Compound, Space group, System, Theory, Remark, Result
SrBiO2I, Cmcm, "-1.5% uniaxial strain along [100], other dimensions held", PBEsol, -, electron band mass 0.53 m₀
ordered Ta0.25Nb0.75P, "C2, monoclinic", -, r2SCAN, doubtful: it includes the strain energy of another functional's geometry, enthalpy of formation -1.1 eV/atom
Sn4Ge3C, P-43m, -1.2% uniaxial strain along [111], PBEsol, doubtful, density of electronic states g(E) within roughly 0.2 eV on either side of the Fermi level 0.119 states/eV per atom
LaSc2LuO6, "R3, rhombohedral", -, MACE-MPA-0+D3(BJ) (machine-learned potential), -, volume 13 Å³ per atom